Simulation summary

At the DFT (r2SCAN) level, FeIr₃ (space group Pm3̄m, No. 221) shows a reflectance (450 nm) of 74 %, a reflectance (550 nm) of 76 %, a reflectance (633 nm) of 75 % and a reflectance (650 nm) of 75 %.

According to DFT (r2SCAN), Y₃RuIn₂ (space group Cmmm, No. 65) has a reflectance (450 nm) of 52 %, a reflectance (550 nm) of 49 %, a reflectance (633 nm) of 50 % and a reflectance (650 nm) of 50 %.

According to DFT (r2SCAN), MnCoPdGa (space group F4̄3m, No. 216) has a reflectance (450 nm) of 41 %, a reflectance (550 nm) of 54 %, a reflectance (633 nm) of 51 % and a reflectance (650 nm) of 49 %.

According to DFT (r2SCAN), Zr₂IrGa₂ (space group P4/mnc, No. 128) has a reflectance (450 nm) of 49 %, a reflectance (550 nm) of 49 %, a reflectance (633 nm) of 51 % and a reflectance (650 nm) of 51 %.

At the r²SCAN+rVV10 level, Y6Pt2Te3S (space group C2/m) shows a reflectance (450 nm) of 34 %, a reflectance (550 nm) of 29 %, a reflectance (633 nm) of 24 % and a reflectance (650 nm) of 22 %.

According to DFT (r2SCAN), CaAg₄ZnIn₂ (space group R3̄m, No. 166) has a reflectance (450 nm) of 73 %, a reflectance (550 nm) of 67 %, a reflectance (633 nm) of 68 % and a reflectance (650 nm) of 69 %.

According to DFT (r2SCAN), UB₂C (space group Pmma, No. 51) has a reflectance (450 nm) of 45 %, a reflectance (550 nm) of 45 %, a reflectance (633 nm) of 48 % and a reflectance (650 nm) of 48 %.

According to DFT (r2SCAN), BaIrGe (space group P2₁3, No. 198) has a reflectance (450 nm) of 45 %, a reflectance (550 nm) of 49 %, a reflectance (633 nm) of 46 % and a reflectance (650 nm) of 45 %.

According to DFT (r2SCAN), BaZn5 (space group Cmcm) has a reflectance (450 nm) of 59 %, a reflectance (550 nm) of 61 %, a reflectance (633 nm) of 58 % and a reflectance (650 nm) of 58 %.

At the DFT (r2SCAN) level, Sr₂PdGaN (space group P2₁/m, No. 11) shows a reflectance (450 nm) of 30 %, a reflectance (550 nm) of 30 %, a reflectance (633 nm) of 42 % and a reflectance (650 nm) of 42 %.

According to DFT (r2SCAN), SrPt₅Au₇ (space group Imm2, No. 44) has a reflectance (450 nm) of 51 %, a reflectance (550 nm) of 55 %, a reflectance (633 nm) of 59 % and a reflectance (650 nm) of 60 %.

At the DFT (r2SCAN) level, La₃CuZn₂ (space group Cmmm, No. 65) shows a reflectance (450 nm) of 61 %, a reflectance (550 nm) of 60 %, a reflectance (633 nm) of 57 % and a reflectance (650 nm) of 57 %.